First-principles data

transition-state theory on r2SCAN+rVV10 gives the reaction Mn(EtCp)2 → Mn(EtCp)* + EtCp* (Mn(EtCp)2 = bis(ethylcyclopentadienyl)manganese) on pristine TiN(100) (1.16 nm² cell, gas at 10 Pa) (remark: this method missed its lab check on sticking probabilities; a higher saddle may lie on the way; a lower path may exist; a structure isn't fully relaxed; crowded by its periodic images) a log10(k_rev/s⁻¹) at 250 °C of 5.0.
transition-state theory on r2SCAN+rVV10 gives the reaction C8H17S* + H2 → OctSH + H* at a full inhibitor layer of 1-octanethiol (bound by OctSH → C8H17S* + ½ H2; 5.7 per nm²) on bare Ru(0001) surface (1.57 nm² cell, gas at 10 Pa) (remark: this method missed its lab check on layers' densities and losses; a lower path may exist) a log10(k_rev/s⁻¹) at 250 °C of 11.4 and a log10 of the reaction probability at 250 °C of -22.3.
transition-state theory on rev-vdW-DF2//r2SCAN+rVV10 gives the reaction Mo(PhEt)2 → C16H19Mo* + H* (by C-H scission; Mo(PhEt)2 = bis(ethylbenzene)molybdenum) at a full inhibitor layer of aniline (bound by aniline → C6H6N* + ½ H2; 2.7 per nm²), less one molecule per cell, on bare W(110) (1.48 nm² cell, gas at 10 Pa) (remark: not checked against measurements; with estimated vibrations) a log10(k_rev/s⁻¹) at 250 °C of 4.4.
transition-state theory on r2SCAN+rVV10 gives the reaction HfCl4 → HfCl3* + Cl* at a full inhibitor layer of acetic acid (bound by AcOH → C2H3O2* + ½ H2; 6.7 per nm²) on bare Cu(111) surface (1.48 nm² cell, gas at 10 Pa) (remark: not checked against measurements; from a constrained structure, not a true saddle; the inhibitors move aside, over an unknown barrier; the top may be a constrained point on the way into the layer; with estimated vibrations) a log10(k_rev/s⁻¹) at 250 °C of -2.6.
transition-state theory on r2SCAN+rVV10 predicts that the reaction MoCl5 → MoCl4* + Cl* on hydroxylated (0001) face of hexagonal La2O3 at an areal OH density of 10.0 nm⁻² (1.20 nm² cell, gas at 10 Pa) (remark: this method missed its lab check on sticking probabilities; a higher saddle may lie on the way; a lower path may exist; other bonds change too; the slab has a lower form; the surface has many forms, and lower ones may exist) has a log10(k_rev/s⁻¹) at 250 °C of 9.8.
transition-state theory on rev-vdW-DF2//r2SCAN+rVV10 predicts that the reaction C6H17N2Si* → CH2* + C5H15N2Si* at a full inhibitor layer of bis(dimethylamino)dimethylsilane (bound by SiMe2(NMe2)2 → SiC6H17N2* + ½ H2; 0.7 per nm²) on bare Co(0001) (1.47 nm² cell) (remark: r2SCAN+rVV10 missed its lab check on layers' densities and losses; the products may lie far above their lowest places; with estimated vibrations) has a log10(k_rev/s⁻¹) at 250 °C of 10.6.
transition-state theory on rev-vdW-DF2//r2SCAN+rVV10 predicts that the reaction MoCl5 → MoCl4* + Cl* at a full inhibitor layer of butanal (bound by butanal → C4H7O* + ½ H2; 5.4 per nm²) on bare Pt(111) surface (1.67 nm² cell, gas at 10 Pa) (remark: not checked against measurements; a product has no bond to the surface, and might desorb; the inhibitors move aside, over an unknown barrier; the reference layer relaxed to a lower form; with estimated vibrations) has a log10(k_rev/s⁻¹) at 400 °C of 4.2.
transition-state theory on r2SCAN+rVV10 predicts that the reaction Ru(EtCp)* + H2 → RuH* + EtCpH on amorphous WO3 with 4.1 OH per nm² (a model of tungsten's native oxide), carrying the product of O-H* + Ru(EtCp)(NC4H4) → O-Ru(EtCp)* + pyrrole (1.46 nm² cell, gas at 10 Pa) (remark: not checked against measurements; a lower path may exist; one patch of a glass that a learned potential made; the reference surface relaxed to a lower form; with estimated vibrations) has a log10(k_rev/s⁻¹) at 250 °C of 7.7.
transition-state theory on HSE06-D3(BJ)//r2SCAN+rVV10 gives the reaction MoCl5 → MoCl4* + Cl* at a full inhibitor layer of acetylacetone (enol) (bound by Hacac + OH* → C5H7O2* + H2O; 3.3 per nm²), less one molecule per cell, on a-HfO2 slab with 6.7 surface OH per nm² (1.19 nm² cell, gas at 10 Pa) (remark: not checked against measurements; from a constrained structure, not a true saddle; one patch of a glass that a learned potential made; other bonds change too; the inhibitors move aside, over an unknown barrier; the top may be a constrained point on the way into the layer; with estimated vibrations) a log10(k_rev/s⁻¹) at 400 °C of 1.6.
transition-state theory on rev-vdW-DF2//r2SCAN+rVV10 gives the reaction Ru(C6H6)* + H2 → RuH(C6H6·H)* on hydroxylated monoclinic ZrO2(-111), with 4.5 bridging OH per nm², carrying the product of Ru(C6H6)(chd) → Ru(C6H6)* + chd (1.33 nm² cell, gas at 10 Pa) (remark: not checked against measurements; a lower path may exist; the path runs on past a lower product; with estimated vibrations) a log10(k_rev/s⁻¹) at 250 °C of 10.8.
transition-state theory on HSE06-D3(BJ)//r2SCAN+rVV10 gives the reaction N-H* + Mn(iPr-amd)2 → N-Mn(iPr-amd)* + HiPr-amd (Mn(iPr-amd)2 = bis(N,N'-diisopropylacetamidinato)manganese) on non-crystalline Si3N4 with 4.3 surface NH2 and 4.3 surface NH per square nanometer (2.33 nm² cell, gas at 10 Pa) (remark: r2SCAN+rVV10 missed its lab check on sticking probabilities; a higher saddle may lie on the way; its edge-sharing tetrahedra may be unusually reactive; one patch of a glass that a learned potential made; the slab has a lower form) a log10(k_rev/s⁻¹) at 250 °C of 11.7 and a log10 of the reaction probability at 250 °C of -0.5.
transition-state theory on r2SCAN+rVV10 predicts that the reaction C2H5O* → C2H5* + O* at a full inhibitor layer of ethanol (bound by EtOH → C2H5O* + ½ H2; 5.9 per nm²) on bare Mo(110) (1.54 nm² cell) (remark: this method missed its lab check on layers' densities and losses; the products may lie far above their lowest places; the reference surface relaxed to a lower form; the top and products are at different molecules of the layer; with estimated vibrations) has a log10(k_rev/s⁻¹) at 250 °C of -3.3.
transition-state theory on HSE06-D3(BJ)//r2SCAN+rVV10 predicts that the reaction C6H6N* + H* → aniline at a full inhibitor layer of aniline (bound by aniline + OH* → C6H6N* + H2O; 4.9 per nm²) on wurtzite ZnO(0001) surface hydroxylated with 5.6 OH/nm² at bridging sites (1.44 nm² cell) (remark: r2SCAN+rVV10 missed its lab check on layers' densities and losses; the polar slab has an unscreened field) has a log10(k_rev/s⁻¹) at 250 °C of 5.3, an Ea,des of the gaseous product at 250 °C (Arrhenius) of 0.82 eV and a log10 of the rate coefficient for desorption of the gaseous product in s⁻¹ at 250 °C of 10.0.
transition-state theory on ωB97M-V//r2SCAN+rVV10 gives the reaction N-H* + Hf(MeCp)2Me(OMe) → N-Hf(MeCp)2(OMe)* + CH4 (Hf(MeCp)2Me(OMe) = methoxo(methyl)bis(methylcyclopentadienyl)hafnium) on Si(100)-(2×1), with one NH2 and one H on each dimer, and every NH2 on the same side of the row (1.18 nm² cell, gas at 10 Pa) (remark: r2SCAN+rVV10 missed its lab check on sticking probabilities) a log10(k_rev/s⁻¹) at 250 °C of -8.9 and a log10 of the reaction probability at 250 °C of -10.9.
transition-state theory on HSE06-D3(BJ)//r2SCAN+rVV10 predicts that the reaction O-H* + GaCl3 → O-GaCl2* + HCl at a full inhibitor layer of (dimethylamino)trimethylsilane (bound by SiMe3(NMe2) + H* → SiC3H9* + C2H7N; 2.7 per nm²) on a-Al2O3 slab with 7.2 surface OH per nm² (1.11 nm² cell, gas at 10 Pa) (remark: not checked against measurements; one patch of a glass that a learned potential made; the slab has a lower form; with estimated vibrations) has a log10(k_rev/s⁻¹) at 250 °C of 8.7, an Ea,des of the gaseous product at 250 °C (Arrhenius) of 0.26 eV and a log10 of the rate coefficient for desorption of the gaseous product in s⁻¹ at 250 °C of 12.4.
transition-state theory on optB88-vdW//r2SCAN+rVV10 gives the reaction O-H* + Ru(tmm)(CO)3 → O-Ru(CO)3(tmm·H)* (Ru(tmm)(CO)3 = tricarbonyl(trimethylenemethane)ruthenium) at a full inhibitor layer of butylphosphonic acid (bound by BuPO3H2 → PC4H10O3* + H*; 2.8 per nm²) on wurtzite-structure (B4) CoO(0001) with 5.7 bridging OH per nm², standing in for the native oxide of cobalt (1.40 nm² cell, gas at 10 Pa) (remark: not checked against measurements; a higher saddle may lie on the way; a product has no bond to the surface, and might desorb; a surface atom is drawn up, over an unknown barrier; an unconfirmed saddle; other bonds change too; the true top may be higher; this method nearly closes the oxide's gap; with estimated vibrations) a log10(k_rev/s⁻¹) at 250 °C of 6.3.